| Formula | Symmetry | Functional | Volume [A^3/atom] |
|---|---|---|---|
| Zr2Al3C4 | P63/mmc, #194 | r2SCAN | 12 |
| Ge2SeS | Pmc21 | r2SCAN+rVV10 | 22 |